{"formula": "Ni6V2O9", "sg": "C2/m, no. 12", "case": "(310)-oriented surface", "xc": "DFT-r2SCAN", "surface energy [J/m2]": 1.10}
{"formula": "Na7GdBe8AlO4(AsO4)7", "sg": "C2, no. 5", "xc": "DFT-r2SCAN", "remark": "the magnetic order is undecided", "magnetic moment [μB/atom]": 0.12}
{"formula": "LiBa24N8F23", "sg": "Cm, no. 8", "xc": "r²SCANh", "computed band gap [eV]": 0.66}
{"formula": "Sc5Hf5C2N8", "sg": "R-3m", "xc": "DFT-r2SCAN", "formation energy [eV/atom]": -1.94}
{"formula": "Mg14Ge17N32", "sg": "P1", "xc": "DFT-r2SCAN", "density [g/cm³]": 4.49, "energy above competing phases [meV/atom]": 30, "cohesive energy [eV/atom]": 4.48}
{"formula": "K4Cu3NiS5", "sg": "Pm, no. 6", "xc": "DFT-r2SCAN", "remark": "the magnetic order is undecided", "largest atomic moment [μB]": 0.51, "magnetisation [T]": 0.03, "size of the spin polarisation at Fermi level [%]": 82, "lead of parallel spins over the best other order [meV per magnetic atom]": 0.0}
{"formula": "Mg2HfSn3I14", "sg": "P1, no. 1", "case": "(01-1)-oriented surface", "xc": "DFT-r2SCAN", "surface energy [J/m2]": 0.07}
{"formula": "PbSm2ZrO7", "sg": "P2/c, no. 13", "case": "(011)-oriented surface", "xc": "DFT-r2SCAN", "remark": "may be polar", "surface energy [J/m2]": 1.04}
{"formula": "LaNi3Ge3", "sg": "C2/m", "xc": "DFT-r2SCAN", "formation energy [eV/atom]": -0.53}
{"formula": "Pb2ThO4", "sg": "R-3m, no. 166", "xc": "DFT-r2SCAN", "magnetic moment [μB/atom]": 0.00}
{"formula": "LiCaMg3N3", "sg": "R3m, no. 160", "case": "(0001)-oriented surface", "xc": "r²SCAN+rVV10", "remark": "may be polar", "surface energy [J/m2]": 1.09}
{"formula": "Ba6Mg19Al4", "sg": "R3m, no. 160", "xc": "DFT-r2SCAN", "shear modulus [GPa]": 24, "Young's modulus [GPa]": 58}
{"formula": "Li3SrSiO3N", "sg": "P-1, no. 2", "xc": "r²SCAN+U ΔSCF, scaled to measurement", "estimated energy of Ce³⁺'s lowest 4f-5d absorption [eV]": 2.63}
{"formula": "Pb3Al4O9", "sg": "Cmm2, no. 35", "xc": "DFT-HSE06", "computed band gap [eV]": 3.56}
{"formula": "Sr5Bi2Te2", "sg": "R3, no. 146", "xc": "DFT-HSE06", "computed band gap [eV]": 1.66}
{"formula": "NaIr5P3", "sg": "P4/nmm, no. 129", "xc": "DFT-r2SCAN", "shear modulus [GPa]": 76, "Young's modulus [GPa]": 195}